HSE12s run on ZrTiPd2Cu2Al2 (space group P-4m2) finished: theoretical VBM–CBM gap = 0.00 eV
DFT (LDA) run on C₂₂H₂₄S₂ (space group P1̄) (remark: doubtful) finished: hole conductivity effective mass (directional harmonic mean) = 4.363 m0
DFT-r2SCAN run on BaHfSb₂O₈ (space group C2/m), -0.75% (001) biaxial strain finished: volume per atom = 16.8 Å3/atom
DFT-PBEsol run on manganese palladium nitride (Mn₇PdN₂) (space group P4/mmm) (remark: not the ground state; doubtful) finished: density of states within about 0.2 eV of the Fermi energy = 0.937 states/eV per atom, spin polarisation near the Fermi level = -28.09 %, maximum local spin moment = 3.106 μ_B
AM05 run on BaLaNSe (space group Pca2₁) (remark: doubtful: it includes the strain energy of another functional's geometry) finished: ΔEf = -1.72 eV per atom
DFT-HSE06 run on ZrHf₂GeO₈ (space group Cm), in the unit cell of ZrTi₂GeO₈ finished: theoretical smallest valence-to-conduction band gap at the same k-point = 6.119 eV
PET-MAD-S 1.6 (machine-learned potential) run on indium niobium bromide (InNbBr₅) (space group Imma) finished: lowest zone-center optical phonon frequency (negative if imaginary) = -28.66 cm⁻¹
DFT-PBEsol run on Ag₆AsPTe₈ (space group Pm) finished: volume per atom = 29.7 Å3/atom